Simulation summary

* reaction star-C4* → CCC* + C* on Ni-terminated δ-Ni2Si(100) (axes b < a < c), star-C4: three bare carbon atoms around a fourth: harmonic transition-state theory on optB88-vdW//rev-vdW-DF2 (remark: the same calculation in rev-vdW-DF2 missed its lab check on barriers; the surface itself rearranges) log₁₀ of the forward rate constant kf (s⁻¹) at 200 °C 4.8, log₁₀ of the forward rate constant kf (s⁻¹) at 300 °C 6.3, log₁₀ of the forward rate constant kf (s⁻¹) at 400 °C 7.4
* (2×2)-O/Ru(0001) (0.25 ML, hcp hollow), C atom (bonded to 2 H, O and C) of intact adsorbed BuOH, surface coverage 0.99 nm⁻²: RPBE ΔSCF on r2SCAN+rVV10 geometries (remark: not checked against measurements) core-level C 1s binding-energy shift (relative to C bonded to 2 H, O and C in gaseous BuOH, after adding the adsorbate-free surface's work function) -0.81 eV
* amorphous gallium zinc oxide with an atomic Ga:Zn ratio of 5:1, O atom (bonded to 2 Ga and 1 Zn; 3.02 Å from the defect) at an O vacancy (charge +2; the missing O was bonded to 2 Ga and 2 Zn; nearest metals Ga at 2.2 Å, Ga at 2.4 Å, Zn at 2.5 Å, Zn at 2.7 Å and Ga at 3.0 Å): HSE06 on r2SCAN geometries (remark: such values missed their lab check; a learned potential made the glass; includes a lasting rearrangement of the glass) C_Q(¹⁷O) 5.56 MHz
* [1-10]-axis Σ3 (77-2)/(1 1 10) asymmetric tilt CSL boundary in Mo (bcc): r²SCAN radius of the largest interstitial hole, to the nearest nucleus 2.12 Å
* gaseous BEtCl2, name: dichloro(ethyl)borane: r2SCAN-D4//ωB97X-D3(BJ) (remark: this method's mean absolute error is over its lab check's limit) IP_vert 10.63 eV
* reduced-density amorphous InGaZnO4 (ρ = 5.53 g cm⁻³), O atom (bonded to 1 In, 1 Ga and 1 Zn at 1.81 to 2.15 Å), pristine, quenched model 7: r2SCAN with semicore states (remark: such values missed their lab check; a learned potential made the glass; the sign means little, as η is near 1) C_Q(¹⁷O) -4.53 MHz
* dangling bond on an As atom back-bonded to one As, one Ga and one In, near the interface between Al2O3 and In0.5Ga0.5As(001) terminated by As, 1.4 Å into the In0.5Ga0.5As from interface 2, the lower As-terminated (001) face of In0.5Ga0.5As against Al2O3, total charge 0, reaction: As-H → bare As + H in a nearby bond: r2SCAN + harmonic transition-state theory (remark: one path at one site in one model; the bonds that change differ from those named; only H's modes are counted; no tunnelling; not checked against measurements) kH/kD for the reverse reaction at 125 °C 2.2, kH/kD for the reverse reaction at 400 °C 1.7
* β-Si3N4(0001) surface with 6.0 NH2/nm² and 6.0 NH/nm², reaction N-SiH2I* + H → N-SiH2* + HI (ligand's removal by a hydrogen atom; following N-H* + SiH2I2 → N-SiH2I* + HI; the grafted Si is bonded to one NH of the surface), cell area 1.50 nm²: r2SCAN+rVV10 (remark: the saddle may be that of another motion) saddle-point distance R(H···I) of the bond formed in the reaction 1.62 Å, saddle-point distance R(Si···I) of the bond broken in the reaction 4.11 Å
* tetragonal hafnium dioxide in #137, Al(Hf) center: r²SCAN aluminum Bader net charge at a total defect charge of +1 2.59 e, aluminum Bader net charge at a total defect charge of -1 2.58 e
* surface reaction H2(ads) → 2 H(ads) on H-precovered tetragonal MoSi2(112) (Si termination, 9.7 H/nm²), supercell area of 1.24 nm²: RPBE//rev-vdW-DF2 (remark: the surface itself rearranges; the barrier may be too high, as the path starts above the reactants' lowest state; the layer rearranges into a higher form than its reference, and a lower one may exist; DFT didn't follow the whole path) reverse activation barrier from the separately adsorbed products 1.27 eV
* tetragonal Hf0.5Zr0.5O2:Ti (P42/nmc, Ti at 12.5% of cations), zero external stress, random alloy modelled by one Hf14Zr14Ti4O64 SQS: GGA-PBEsol (remark: the same calculation in r2SCAN+rVV10 missed its lab check; the tetragonal cell is distorted, and is tetragonal only on average) energy relative to the polar o-phase (Pca2_1) 25.5 meV per formula unit
* gaseous IrH(PF3)4, name: hydridotetrakis(trifluorophosphine)iridium: r2SCAN-D4//ωB97X-D3(BJ) (remark: not checked against measurements) IP_vert 9.18 eV, adiabatic ionization energy 8.11 eV, AEA 1.03 eV, VDE (anion) 3.76 eV